Calculated properties

formula, space group, system, theory, remark, theoretical band gap E_g [eV], experiment
trigonal Mg2SiS4, P-3m1, -, DD-RSH-CAM, -, 3.89, -
tetragonal Zr3TaPt4Pd8, I4/mmm, -, r2SCAN, -, 0.00, -
trigonal MgIn2SnO6, P-3m1, on the lattice of MgGa2SnO6, MS2, -, 1.05, -
monoclinic Ba2Ag2TiSe4S, Cm, -, optB88-vdW, -, 0.00, -
hexagonal Pd2B, P6_3/mmc, -, HSE06, -, 0.00, -
brookite (TiO2), -, -, LDA, -, 2.18, band gap 3.0 eV (brookite)
rhombohedral Pb3CdSe4, R-3m, -, GW (G₀W₀@r²SCAN), -, 0.83, -
CuZnHgBSe4, I-4, -, HSE06, -, 1.32, -
stannite Cu2ZnGeSe4, I-42m, +2.25% biaxial strain in the (110) plane, r2SCAN, -, 0.00, unstrained Cu2ZnGeSe4 (phase not stated): band gap 1.63 eV (direct)
A15 V3Pd, Pm-3n, +1% uniaxial strain along [111], HSE06, -, 0.00, "unstrained V3Pd (A15, Pm-3n): band gap 0 eV (a metal, no gap)"
trigonal CsNO2, P3_121, -, HSE06, -, 4.35, -
trigonal MgCdHg2Te4, P3m1, -, PBEsol, doubtful: the gap is so narrow that the bands may be crossed or inverted, 0.03, -
trigonal SnPtS4, P3m1, -, B3LYP, -, 1.83, -
monoclinic C18H8N4O2, P2_1/c, at 4 GPa, HSE06+D3(BJ), -, 2.04, -
triclinic C7H9NO2S, P1, +0.75% biaxial strain in the (100) plane, HSE06+D3(BJ), -, 5.13, -
21H-SiC, P3m1, +1.5% biaxial strain in the (0001) plane, r²SCAN+D3(BJ), -, 1.90, "unstrained SiC (6H, P63mc): band gap 3.03 eV (0 K, indirect)"